Calculated properties

compound & symmetry & case & theory & remark & result \\
\hline
antiparallel MgBr2/HfSe2 heterobilayer (MgBr2 on top) sliding from AbC AcB to AbC BaC stacking & - & sites lettered from the bottom, anions in capitals, strained to a common lattice & r²SCAN+rVV10 & not checked against measurements & ΔE_slide out of the AbC AcB stacking configuration 15.03 meV per unit cell; sliding barrier per area out of AbC AcB stacking 1.218 meV/Å²; ΔE_slide out of the AbC BaC stacking configuration 8.57 meV per unit cell; peak shear stress τ_max, sliding from the AbC AcB stacking 262 MPa \\
zinc-blende InAs & F-43m & Mg interstitial (Mg_i), charge +2, no free-carrier scattering & PBEsol (partly with r²SCAN force constants) + T-matrix and Boltzmann transport & the same calculation in r2SCAN missed its lab check on dopants that give free carriers; the defect's scattering is probably a little low; the host's gap nearly or wholly closes in this functional & defect concentration at which κ_latt(300 K) is 10% below its defect-free value 1.8e+19 cm⁻³; defect concentration at which κ_latt(300 K) is 50% below its defect-free value 3.8e+20 cm⁻³ \\
threefold-coordinated Ga with a dangling bond, bonded to two As and one O, near the interface of Al2O3 on the cation-terminated In0.5Ga0.5As(001) surface & - & 0.5 Å into the In0.5Ga0.5As from interface 2, the lower cation-terminated (001) face of In0.5Ga0.5As against Al2O3, total charge -1, reaction: Ga-H → H in one of that atom's back bonds & r2SCAN meta-GGA & one path at one site in one model; the bonds that change differ from those named; not checked against measurements & E_a (forward) 1.26 eV; E_TS − E_FS 0.42 eV; total-energy change from initial to final state 0.85 eV \\
adsorbate-free GaN(10-10) & - & reaction AlCl3(g) → AlCl2* + Cl* (dissociative adsorption; AlCl2 goes to the N atom and Cl to the Ga atom) at two top atoms that face each other across a trough (bare Ga and bare N), 1.32 nm² cell & ωB97M-V//r²SCAN+rVV10 & r2SCAN+rVV10 missed its lab check on barriers & activation energy with respect to the adsorbed reactant 0.26 eV; transition state energy with respect to the isolated reactants -3.28 eV; reverse barrier relative to an intermediate state 0.17 eV \\
Zn on Hf's site near the interface of amorphous HfO2 on amorphous InGaZn4O7 & - & 1.9 Å into the amorphous HfO2 from interface 2, at a site bonded to 8 O, Fermi level at the VBM of amorphous InGaZn4O7, against hcp Zn and hcp Hf & HSE06 hybrid DFT & one site in one model; includes a wider rearrangement of the stack; a hybrid's energy for a metal is a doubtful reference; not checked against measurements & formation energy of the -2 charge state 12.31 eV \\
the gas-phase dissociative ionization e⁻ + ScCp2Br → ScCpBr + Cp⁺ + 2 e⁻ & - & - & B2GP-PLYP-D3(BJ)//ωB97X-D3(BJ) & not checked against measurements & thermodynamic threshold energy at 0 K 12.62 eV \\
In2O3 (Ia-3) doped with phosphorus to 9.5×10²⁰ cm⁻³ (3.12% of the indium sites) & - & periodic array of neutral dopants, site beside 6 O, at the undoped r2SCAN lattice, site symmetry 2, no spin-orbit coupling & LAK on r²SCAN geometries & not checked against measurements & free electrons per dopant 2 \\
hydrogen-terminated germanium (111) with one Ge-H bond per top-layer atom & - & etch step (*Ge)GeF3 + HF(g) → *GeH + GeF4(g) (HF breaking the last Ge-Ge back bond), 1.25 nm² cell & HSE06-D3(BJ)//r²SCAN+rVV10 & its k-points omit Γ, so the gap may be too wide & lowest unoccupied eigenvalue of the reacted slab, referenced to the vacuum level, with no gas-phase products present -3.06 eV \\
the aqueous cleavage of the Si-O bond of Si(OSiH3)2(CH3)-OSiH3 (a cluster model of a low-k organosilicate) by water (helped by acetic acid) & - & 3 further explicit waters, etchant at 1 mol/L, associative path & ωB97M-V/SMD//B3LYP-D4 & this method missed its lab check & ΔG‡ at 25 °C (maximum rise in G from the reactants or any prior minimum) 97.0 kJ mol⁻¹; log10 k (Eyring, per bond, k in s⁻¹, 25 °C, 1 M etchant) -4.2; log10 k_Eyring (second order, per bond, k in L mol⁻¹ s⁻¹, dilute limit, 25 °C) -4.2 \\
the reaction Rh(acac)3* → Rh(acac)2* + acac* on Rh(111) precovered with 23.5 B per nm² & - & 1.57 nm² cell, acac: acetylacetonate & optB88-vdW//rev-vdW-DF2 & the same calculation in rev-vdW-DF2 missed its lab check on clean surfaces' barriers; the surface itself rearranges; the layer has a lower arrangement that the search missed; the search may have missed a lower arrangement of the layer; DFT didn't follow the whole path & activation energy from the adsorbed reactant 0.82 eV \\
a free-standing (112) film of 8 cation layers cut from tetragonal (P42/nmc) HfO2 & - & indexed on a 3.6 × 3.6 × 5.2 Å cell, with 3 HCl taken up on each face per 36 Å² cell & r²SCAN on r²SCAN+rVV10 geometries & not checked against measurements; it may have no barrier to the lower form; only metastable & surface energy γ (mean of both faces, relative to the crystal and free HCl at 0 K) -0.3 J/m²; E_form from bulk monoclinic P21/c and free molecular HCl at 0 K 72.0 meV per cation \\
amorphous In-Ga-Zn-O (In:Ga:Zn = 3:2:1) & - & Ga atom (bonded to 4 O; 3.10 Å from the defect) at an O vacancy (charge +2; the missing O was bonded to 2 In, 1 Ga and 1 Zn; nearest metals In at 2.5 Å, Zn at 2.5 Å, In at 2.6 Å, Ga at 3.1 Å and Ga at 3.1 Å) & r2SCAN meta-GGA & such values missed their lab check; a learned potential made the glass & C_Q (e²qQ/h) of ⁷¹Ga 14.1 MHz; electric-field-gradient (EFG) asymmetry η 0.84 \\
amorphous ternary oxide containing indium and zinc in a mole ratio of 1 to 2 & - & In atom (bonded to 6 O at 2.15 to 2.28 Å), defect-free, quenched sample 5 & r2SCAN meta-GGA & such values missed their lab check, which had only other elements; a learned potential made the glass & ¹¹⁵In quadrupole coupling C_Q (eQV_zz/h) -54 MHz; electric-field-gradient (EFG) asymmetry η 0.17 \\
gaseous MnCp(C2Me2)(CO) & - & name: (2-butyne)(carbonyl)(cyclopentadienyl)manganese & ωB97M-V//ωB97X-D3(BJ) & a ground state's spin is unsure; spin-contaminated & Mn 3d contribution to the orbital occupied by the extra electron at the optimized anion geometry 47 %; C 2p contribution to the orbital occupied by the extra electron at the optimized anion geometry 34 %; O 2p contribution to the orbital occupied by the extra electron at the optimized anion geometry 16 %; excess-electron orbital RMS radius (optimised anion) 1.6 Å \\
amorphous ternary oxide containing gallium and zinc in a mole ratio of 5 to 1 & - & O atom (bonded to 3 Ga at 1.81 to 1.96 Å), defect-free, quenched sample 4 & HSE06 on r²SCAN geometries & such values missed their lab check; a learned potential made the glass & ¹⁷O NMR quadrupolar coupling parameter C_Q 5.44 MHz \\
reaction Ir(acac)(CO)2* → Ir(acac)(CO)* + CO* on Ir(211) precovered with 1.6 acac per nm² & - & 1.82 nm² cell, acac: acetylacetonate & harmonic transition-state theory on r²SCAN+rVV10//rev-vdW-DF2 & the same calculation in rev-vdW-DF2 missed its lab check on clean surfaces' barriers; the layer has a lower arrangement that the search missed; the layer rearranges into a higher form than its reference, and a lower one may exist; the search may have missed a lower arrangement of the layer; may be too fast, as any rise to the separated fragments isn't counted & log₁₀ of the reaction probability per gas-surface collision at 300 °C, without blocking by the layer 0.0 \\